Calculated properties

According to r2SCAN+U linear response, zircon VGdO4 (transition: Néel) has a Néel temperature in the mean-field approximation (linear response) of 2.0 K, a paramagnetic Curie temperature θp from linear-response theory of -2 K, a magnon bandwidth from linear-response theory of 0.000 meV and a spin-wave velocity (linear response) of 0.10 km/s.